Computed values

Task: estimate the DD-PBE0 on HSE06 geometries result for P on C's site next to interstitial O in 4H-SiC [P63mc] (4H polytype, charge 0, spin 1/2, on the quasi-cubic site of C, about C1 symmetry, nucleus: Si with 1 O at 1.62 Å and 3 C at 1.85 to 1.89 Å, with the most spin) (remark: this charge is never the stable one; probably depends on the cell's size; sensitive to the k-mesh).
Answer: net spin on the atom (in its Voronoi cell) 0.143 electrons

Q: What does DFT-HSE06 give for Sc on Hf's site next to interstitial H in HfZrO4 [Pc] (polar orthorhombic phase, Hf and Zr in alternate (001) planes, charge -1, spin 1/2, about C1 symmetry, nucleus: Hf with 7 O at 2.04 to 2.28 Å and 1 H at 2.42 Å, 3.36 Å from the atom with the most spin) (remark: this charge is never the stable one)?
A: The net spin on the atom (in its Voronoi cell) is 0.042 electrons and the net d spin on the atom (in its PAW sphere) is 0.040 electrons.

Q: What does r2SCAN on HSE06 geometries give for a pair made of a W dopant on a Hf site and a Sn dopant on a Hf site in m-HfO₂ (charge 0, spin 1, about C1 symmetry, nucleus: Hf with 7 O at 2.05 to 2.25 Å, 3.42 Å from the atom with the most spin)?
A: The net spin on the atom (in its Voronoi cell) is 0.006 electrons.

Task: estimate the DFT-HSE06 result for In on Ge's site next to a vacancy of Ge in diamond-cubic Ge [Fd-3m] (at the measured lattice, charge 0, spin 1/2, about C2h symmetry, nucleus: Ge with 4 Ge at 2.45 to 2.49 Å, 2.49 Å from the atom with the most spin, mean of 2 alike) (remark: probably depends on the cell's size; sensitive to the k-mesh).
Answer: net spin on the atom (in its Voronoi cell) 0.013 electrons, net s spin on the atom (in its PAW sphere) 0.002 electrons, net p spin on the atom (in its PAW sphere) 0.002 electrons and net d spin on the atom (in its PAW sphere) 0.001 electrons

Q: What does PBEsol on HSE06 geometries give for Hf on Y's site next to a vacancy of O in cubic Y2O3 [Ia-3] (charge 0, spin 1/2, on the Y site with 6 O at a mean 2.28 Å, about C1 symmetry, nucleus: Y with 5 O at 2.24 to 2.35 Å, with the most spin)?
A: The net spin on the atom (in its Voronoi cell) is 0.195 electrons.

Task: estimate the r2SCAN on HSE06 geometries result for a pair made of substitutional Se and substitutional Sb in Si (charge 0, spin 1/2, about C3v symmetry, nucleus: Si with 4 Si at 2.34 to 2.36 Å, 5.79 Å from the atom with the most spin, mean of 3 alike) (remark: probably depends on the cell's size).
Answer: net spin on the atom (in its Voronoi cell) 0.006 electrons

Q: What does r2SCAN on HSE06 geometries give for Ge on La's site next to N on O's site in hexagonal La2O3 [P-3m1] (charge +1, spin 1/2, on the O site with 4 La at a mean 2.39 Å, about C1 symmetry, nucleus: La with 6 O at 2.36 to 2.69 Å and 1 N at 2.73 Å, 2.73 Å from the atom with the most spin) (remark: this charge is never the stable one)?
A: The net spin on the atom (in its Voronoi cell) is 0.014 electrons.

Task: estimate the PBEsol on HSE06 geometries result for an Os dopant on a Ti site in rutile TiO₂ (charge -1, spin 1/2, about C2h symmetry, nucleus: Os with 6 O at 2.00 to 2.06 Å, part of the defect and with the most spin).
Answer: net spin on the atom (in its Voronoi cell) 0.667 electrons

Q: What does PBEsol on HSE06 geometries give for a W interstitial defect in GaN (charge +1, spin 1/2, about Cs symmetry, nucleus: Ga with 4 N at 1.89 to 1.98 Å and 1 W at 2.71 Å, 2.71 Å from the atom with the most spin)?
A: The net spin on the atom (in its Voronoi cell) is 0.022 electrons.

Task: estimate the r2SCAN on HSE06 geometries result for a pair made of a La dopant on a Zr site and a La dopant on a Zr site in monoclinic ZrO₂ (charge -1, spin 1/2, about C1 symmetry, nucleus: O with 2 Zr at 2.09 to 2.15 Å and 2 La at 2.39 to 2.40 Å, 2.52 Å from the atom with the most spin) (remark: this charge is never the stable one).
Answer: net spin on the atom (in its Voronoi cell) 0.062 electrons

Q: What does DD-PBE0 on HSE06 geometries give for substitutional Zr in C [Fd-3m] (charge -1, spin 1/2, about D2d symmetry, nucleus: Zr with 12 C at 1.93 to 2.60 Å, part of the defect and with the most spin)?
A: The net spin on the atom (in its Voronoi cell) is 0.469 electrons.